Relaxed structures from a DFT study of these cases:
- solid Er(bipy)(C8H4F3O3)3 (C8H4F3O3 has SMILES O=C(C=C([O-])C(F)(F)F)c1ccco1); molecular crystal, an ordered model of a disordered crystal
- gaseous Er(bipy)(C8H4F3O3)3 (C8H4F3O3 has SMILES O=C(C=C([O-])C(F)(F)F)c1ccco1); an ordered model of a disordered crystal

They can include metastable forms, forms that only their symmetry keeps from distorting, and reference structures, such as a clean host or a free molecule. Many lattices were held, and may come from another functional.

The crystal (ErC34H20N2O9F9), relaxed in rev-vdW-DF2 with the lattice free:
{"group": "P2_1/c", "cell": {"a": 9.931, "b": 15.977, "c": 21.718, "beta": 104.4}, "sites": [["C", "4e", 0.018, 0.1934, 0.7615], ["C", "4e", 0.0474, 0.1375, 0.5107], ["C", "4e", 0.0484, 0.5509, 0.2491], ["C", "4e", 0.0589, 0.1062, 0.0112], ["C", "4e", 0.0647, 0.1255, 0.335], ["C", "4e", 0.0663, 0.6009, 0.1977], ["C", "4e", 0.0693, 0.6783, 0.0323], ["C", "4e", 0.0743, 0.6222, 0.4719], ["C", "4e", 0.0842, 0.6304, 0.4089], ["C", "4e", 0.0923, 0.0493, 0.2546], ["C", "4e", 0.098, 0.6801, 0.7914], ["C", "4e", 0.1477, 0.0498, 0.5865], ["C", "4e", 0.1532, 0.208, 0.7496], ["C", "4e", 0.1689, 0.0869, 0.9296], ["C", "4e", 0.1706, 0.0085, 0.2152], ["C", "4e", 0.1838, 0.0928, 0.057], ["C", "4e", 0.1887, 0.142, 0.5161], ["C", "4e", 0.2071, 0.6546, 0.032], ["C", "4e", 0.2138, 0.6438, 0.397], ["C", "4e", 0.2327, 0.6772, 0.7843], ["C", "4e", 0.2529, 0.0849, 0.5646], ["C", "4e", 0.2844, 0.2149, 0.7896], ["C", "4e", 0.2972, 0.0733, 0.9724], ["C", "4e", 0.2977, 0.2329, 0.6895], ["C", "4e", 0.3042, 0.0765, 0.0372], ["C", "4e", 0.313, 0.6394, 0.5092], ["C", "4e", 0.3157, 0.0223, 0.2257], ["C", "4e", 0.3211, 0.6863, 0.0765], ["C", "4e", 0.3308, 0.6477, 0.448], ["C", "4e", 0.3514, 0.6649, 0.8443], ["C", "4e", 0.3777, 0.2306, 0.7509], ["C", "4e", 0.3945, 0.5184, 0.6899], ["C", "4e", 0.4517, 0.5092, 0.2964], ["C", "4e", 0.4651, 0.6504, 0.0769], ["Er", "4e", 0.159, 0.6594, 0.63], ["F", "4e", 0.3082, 0.651, 0.8982], ["F", "4e", 0.3779, 0.0129, 0.7368], ["F", "4e", 0.3855, 0.025, 0.8384], ["F", "4e", 0.4341, 0.5993, 0.8375], ["F", "4e", 0.4356, 0.7345, 0.8554], ["F", "4e", 0.439, 0.5945, 0.3008], ["F", "4e", 0.4484, 0.2124, 0.4353], ["F", "4e", 0.4635, 0.589, 0.0332], ["F", "4e", 0.4728, 0.1181, 0.365], ["H", "4e", 0.008, 0.1272, 0.1306], ["H", "4e", 0.0798, 0.6746, 0.8386], ["H", "4e", 0.1018, 0.1652, 0.3762], ["H", "4e", 0.1278, 0.519, 0.2849], ["H", "4e", 0.1449, 0.0048, 0.6236], ["H", "4e", 0.1572, 0.0853, 0.8783], ["H", "4e", 0.1635, 0.6188, 0.1867], ["H", "4e", 0.1877, 0.0937, 0.1076], ["H", "4e", 0.2225, 0.6067, 0.9988], ["H", "4e", 0.2228, 0.6514, 0.3482], ["H", "4e", 0.239, 0.1817, 0.4878], ["H", "4e", 0.3098, 0.2094, 0.841], ["H", "4e", 0.3211, 0.2424, 0.6438], ["H", "4e", 0.363, 0.0712, 0.5816], ["H", "4e", 0.3661, 0.0669, 0.262], ["H", "4e", 0.3885, 0.0598, 0.9545], ["H", "4e", 0.4008, 0.643, 0.5511], ["H", "4e", 0.402, 0.0649, 0.0723], ["H", "4e", 0.4339, 0.6593, 0.4407], ["H", "4e", 0.4899, 0.238, 0.7664], ["N", "4e", 0.0528, 0.1036, 0.9483], ["N", "4e", 0.1881, 0.6281, 0.5213], ["O", "4e", 0.0107, 0.1941, 0.8196], ["O", "4e", 0.022, 0.0804, 0.5543], ["O", "4e", 0.0398, 0.7325, 0.0704], ["O", "4e", 0.1, 0.5377, 0.6702], ["O", "4e", 0.1611, 0.2193, 0.6873], ["O", "4e", 0.162, 0.0949, 0.3067], ["O", "4e", 0.2746, 0.6848, 0.7334], ["O", "4e", 0.3243, 0.7425, 0.1188], ["O", "4e", 0.3573, 0.5748, 0.6477]]}

A free molecule (34 C, 1 Er, 9 F, 20 H, 2 N and 9 O atoms), relaxed in rev-vdW-DF2:
75
pbc="F F F"
H 2.446 -5.16 4.445
H -4.938 -5.695 1.161
H 4.802 5.877 0.585
H 2.751 -2.633 5.509
H -3.174 -5.323 3.252
H 3.915 4.875 2.998
H -1.686 5.962 -1.788
H -0.996 3.115 4.565
H 2.113 -0.941 3.426
H -1.606 -3.21 2.449
H 2.399 2.677 2.302
H -1.508 4.344 -3.716
H -0.746 0.605 4.594
H -1.425 5.103 0.526
H -1.136 4.282 2.378
H 1.31 -4.534 0.359
H -3.791 -2.83 -1.807
H 3.135 3.274 -2.408
H -1.025 1.935 -3.207
H -0.592 -0.597 2.391
F 1.49 -4.248 -3.31
F -0.619 -4.473 -2.736
F 0.932 -5.617 -1.686
F -2.478 -1.259 -4.817
F -3.867 0.195 -3.932
F -4.357 -1.948 -3.918
F 2.67 0.669 -5.018
F 1.018 2.119 -5.085
F 3.069 2.804 -4.703
O 1.91 -4.148 2.711
O -3.935 -4.096 0.295
O 3.73 4.298 -0.236
O 1.236 -1.219 0.771
O -1.495 -1.481 0.206
O 1.644 1.398 -0.084
O 0.552 -2.094 -1.787
O -1.679 -0.293 -2.294
O 1.142 0.608 -2.69
C 2.306 -4.175 4.014
C -4.134 -4.982 1.31
C 4.174 5.026 0.826
C 2.442 -2.903 4.503
C -3.242 -4.762 2.326
C 3.711 4.497 2.001
C -1.483 4.903 -1.616
C -0.94 2.546 3.636
C 2.108 -2.027 3.433
C -2.435 -3.665 1.916
C 2.928 3.363 1.647
C -1.384 4.015 -2.684
C -0.797 1.16 3.656
C -1.33 4.422 -0.319
C -1.019 3.199 2.409
C 1.146 -3.503 0.057
C -2.998 -2.141 -1.529
C 2.503 2.471 -2.036
C 1.789 -2.819 2.354
C -2.886 -3.282 0.673
C 2.962 3.271 0.274
C 1.368 -2.472 1.001
C -2.421 -2.244 -0.24
C 2.331 2.321 -0.636
C -1.113 2.675 -2.409
C -0.717 0.485 2.439
C -1.066 3.061 -0.12
C -0.943 2.451 1.227
C 0.79 -3.225 -1.263
C -2.6 -1.161 -2.432
C 1.918 1.585 -2.937
N -0.943 2.212 -1.163
N -0.777 1.111 1.257
C 0.653 -4.402 -2.249
C -3.334 -1.056 -3.779
C 2.184 1.796 -4.44
Er 0.039 -0.096 -0.808

A free molecule (34 C, 1 Er, 9 F, 20 H, 2 N and 9 O atoms), relaxed in rev-vdW-DF2:
75
pbc="F F F"
H -4.331 4.484 3.676
H -4.448 4.528 -4.226
H 4.968 -3.248 4.779
H -1.735 4.557 4.607
H -3.922 5.542 -1.714
H 4.717 -0.517 5.078
H 5.626 -2.603 -1.67
H 4.183 3.541 1.35
H -0.494 2.461 3.314
H -2.275 3.667 -0.557
H 2.67 0.166 3.359
H 3.626 -3.841 -2.588
H 1.74 4.174 1.383
H 5.265 -0.452 -0.486
H 4.84 1.348 0.388
H -4.486 1.114 1.027
H -2.443 0.742 -4.362
H 1.995 -4.35 1.864
H 1.346 -2.864 -2.208
H 0.073 2.518 0.491
F -5.068 -2.254 -0.388
F -4.761 -0.836 -2.039
F -5.921 -0.234 -0.274
F -1.805 -2.841 -4.391
F 0.031 -1.907 -5.157
F -1.933 -1.115 -5.741
F -1.014 -5.612 0.013
F 0.709 -5.349 -1.325
F 1.001 -6.147 0.7
O -3.674 2.857 2.562
O -3.224 2.959 -3.63
O 3.417 -3.04 3.412
O -1.211 0.548 1.38
O -1.094 1.218 -1.345
O 1.002 -1.178 1.544
O -2.502 -1.158 -0.401
O -0.471 -1.217 -2.516
O -0.263 -2.951 -0.161
C -3.468 3.865 3.456
C -3.846 4.15 -3.407
C 4.304 -2.53 4.312
C -2.169 3.867 3.89
C -3.557 4.618 -2.153
C 4.146 -1.174 4.429
C 4.615 -2.212 -1.541
C 3.421 2.861 0.962
C -1.524 2.79 3.22
C -2.699 3.654 -1.556
C 3.091 -0.818 3.544
C 3.515 -2.9 -2.047
C 2.073 3.213 0.987
C 4.411 -1.008 -0.872
C 3.789 1.631 0.425
C -3.539 0.618 0.827
C -1.853 0.481 -3.488
C 1.423 -3.527 1.443
C -2.471 2.195 2.419
C -2.516 2.655 -2.485
C 2.669 -1.98 2.94
C -2.377 1.063 1.501
C -1.776 1.401 -2.413
C 1.641 -2.213 1.931
C 2.244 -2.366 -1.837
C 1.142 2.303 0.489
C 3.106 -0.527 -0.711
C 2.797 0.774 -0.069
C -3.509 -0.473 -0.041
C -1.172 -0.732 -3.46
C 0.472 -3.783 0.457
N 2.042 -1.221 -1.172
N 1.49 1.112 -0.016
C -4.827 -0.948 -0.68
C -1.232 -1.645 -4.698
C 0.288 -5.235 -0.025
Er -0.278 -0.667 -0.31
